DFT results

PBE0-D3(BJ) on r²SCAN+rVV10 geometries gives the reaction Si-O + HF → Si-F + H-O of one molecule with one Si-O bond in amorphous SiO2 of low density (at one 1.63 Å bond picked for a low product, with the attacked Si bonded to 4 O, and the leaving O to 2 Si at an angle of 160° to the bond) (remark: barely checked against measurements; the glass is a bond-switching model; probably about 0.2 eV too low, to judge by coupled cluster on molecules) a transition-state energy (relative to the free gas and the empty glass) of 0.68 eV and an activation barrier (from the molecule's lowest state beside the bond) of 1.06 eV.